Computed values

[r2SCAN meta-GGA] Dy₅(BO₃)₂F₉ in C2/c: C46 = -10.4 GPa
[r2SCAN+rVV10 shifted to the HSE06 gap] C₂₉H₃₂N₄O₄ in I4̄: refractive index for 589 nm light polarised normal to the c axis = 1.75, refractive index along the c axis at 589 nm = 1.85